First-principles data

formula, symmetry, theory, result
FePd6Au intermetallic, "P4/mmm, no. 123", r2SCAN, "unscreened Drude ħω_p 5.53 eV; minimum principal-axis bare plasma energy ħω_p,min 5.34 eV; LSPR quality factor −ε′/ε″ (λ = 633 nm) 0.60; solar absorptance of an opaque sample 29 %; T_vis of a 10 nm film 20 %; width of the hyperbolic region 0.00 eV"
tantalum gallium carbide (Ta3Ga2C), "P4_132, no. 213", r2SCAN, unscreened Drude ħω_p 2.09 eV; lowest plasmon excitation energy 20.12 eV; solar absorptance of an opaque sample 44 %; T_vis of a 10 nm film 19 %; mean imaginary part of the interband dielectric function from 800 to 2500 nm 36